Calculated properties

Calculations on LiMgNbO4 in P4322 with r2SCAN yield a D_calc of 4.00 g/cc, an energy relative to the most stable decomposition products of 17 meV atom⁻¹ and an E_coh of 5.85 eV atom⁻¹.
Calculations on Fe3Ni6Ga in Cmmm with r2SCAN yield a D_calc of 8.75 g/cc, an energy relative to the most stable decomposition products of 28 meV atom⁻¹, an E_coh of 4.63 eV atom⁻¹ and a N(EF) of 0.56 per eV per atom.
Calculations on Sc7NbB24O48 in P1 with r2SCAN yield a D_calc of 2.64 g/cc, an energy relative to the most stable decomposition products of 58 meV atom⁻¹ and an E_coh of 6.81 eV atom⁻¹.
With r2SCAN+D4, we obtain for Bi7GaGe8Te20 in P3m1 a D_calc of 6.84 g/cc and an energy relative to the most stable decomposition products of 60 meV atom⁻¹.
With r2SCAN, we obtain for Sc3Tl in Pm-3m a D_calc of 6.10 g/cc, an energy relative to the most stable decomposition products of 8 meV atom⁻¹, an E_coh of 3.82 eV atom⁻¹ and a N(EF) of 0.62 per eV per atom.
With r2SCAN, we obtain for cubic CaSiO3 perovskite in Pm-3m a D_calc of 4.24 g/cc, an energy relative to the most stable decomposition products of 195 meV atom⁻¹ and an E_coh of 6.14 eV atom⁻¹. As measured, it has a density of 4.25 g/cm³ (perovskite).
Calculations on wurtz-stannite Li2CdGeO4 with r2SCAN yield a D_calc of 4.68 g/cc, an energy relative to the most stable decomposition products of -17 meV atom⁻¹ and an E_coh of 4.35 eV atom⁻¹.
Calculations on Sn5(AsO4)3F in P63/m with r2SCAN yield a D_calc of 5.15 g/cc, an energy relative to the most stable decomposition products of 308 meV atom⁻¹ and an E_coh of 4.23 eV atom⁻¹.
Calculations on Y4In2O in P21/m with r2SCAN yield a D_calc of 5.39 g/cc, an energy relative to the most stable decomposition products of 40 meV atom⁻¹, an E_coh of 4.75 eV atom⁻¹ and a N(EF) of 0.33 per eV per atom.
Calculations on Hf3Zr6N in Cmc21 with r2SCAN yield a D_calc of 8.60 g/cc, an energy relative to the most stable decomposition products of 24 meV atom⁻¹, an E_coh of 6.21 eV atom⁻¹ and a N(EF) of 0.67 per eV per atom.
Calculations on LiCo11Ga24 in I4/mmm with r2SCAN yield a D_calc of 7.30 g/cc, an energy relative to the most stable decomposition products of 22 meV atom⁻¹, an E_coh of 3.57 eV atom⁻¹ and a N(EF) of 0.47 per eV per atom.
With r2SCAN+rVV10, we obtain for Cu2CdGeTe4 in I-4 a D_calc of 6.04 g/cc, an energy relative to the most stable decomposition products of 28 meV atom⁻¹, an E_coh of 3.14 eV atom⁻¹ and a N(EF) of 0.03 per eV per atom. As measured, Cu2CdGeTe4 (tetragonal, I-42m) has a density of 6.05 g/cm³.
With r2SCAN, we obtain for Hf3Nb2Ge3 in P63/mcm a D_calc of 10.76 g/cc, an energy relative to the most stable decomposition products of -1 meV atom⁻¹, an E_coh of 6.18 eV atom⁻¹ and a N(EF) of 0.54 per eV per atom.
Calculations on Bi2Ge2S5 in P-3m1 with r2SCAN+rVV10 yield a D_calc of 5.75 g/cc, an energy relative to the most stable decomposition products of 85 meV atom⁻¹ and an E_coh of 3.48 eV atom⁻¹.
With r2SCAN, we obtain for LaBi3Te6 in R3m a D_calc of 6.80 g/cc, an energy relative to the most stable decomposition products of 43 meV atom⁻¹ and an E_coh of 3.07 eV atom⁻¹.
With r2SCAN+rVV10, we obtain for LiBa3Pb3 in C2/m a D_calc of 6.63 g/cc, an energy relative to the most stable decomposition products of 11 meV atom⁻¹, an E_coh of 3.22 eV atom⁻¹ and a N(EF) of 0.39 per eV per atom.
Calculations on Ir2NiSi in I4/mcm with r2SCAN yield a D_calc of 15.10 g/cc, an energy relative to the most stable decomposition products of 5 meV atom⁻¹ and a N(EF) of 0.43 per eV per atom.
Calculations on BaZn2P2 in P-3m1 with r2SCAN yield a D_calc of 4.96 g/cc and an E_coh of 3.15 eV atom⁻¹.
With r2SCAN, we obtain for SmNi2P2 in I4/mmm a D_calc of 7.62 g/cc, an energy relative to the most stable decomposition products of -16 meV atom⁻¹ and a N(EF) of 0.33 per eV per atom.
With r2SCAN, we obtain for GaIr2O6 in P321 a D_calc of 9.95 g/cc, an energy relative to the most stable decomposition products of 74 meV atom⁻¹, an E_coh of 4.94 eV atom⁻¹ and a N(EF) of 0.47 per eV per atom.
Calculations on Ba3Ag2S4 in C2/c with r2SCAN yield a D_calc of 4.96 g/cc, an energy relative to the most stable decomposition products of 43 meV atom⁻¹ and an E_coh of 4.27 eV atom⁻¹.
With r2SCAN, we obtain for Bi2Ti4O11 in C2/m a D_calc of 6.29 g/cc, an energy relative to the most stable decomposition products of -2 meV atom⁻¹ and an E_coh of 5.96 eV atom⁻¹. In experiments on Bi2Ti4O11 (C2/c), the density is 6.1 g/cm³ (single crystal, pycnometric).
With r2SCAN, we obtain for Pd2Al5 in C2/c a D_calc of 5.20 g/cc, an energy relative to the most stable decomposition products of 43 meV atom⁻¹, an E_coh of 4.27 eV atom⁻¹ and a N(EF) of 0.21 per eV per atom.
Calculations on Pt3GeBi5 in P31m with optB86b-vdW yield a D_calc of 12.56 g/cc, an energy relative to the most stable decomposition products of 35 meV atom⁻¹ and a N(EF) of 0.43 per eV per atom.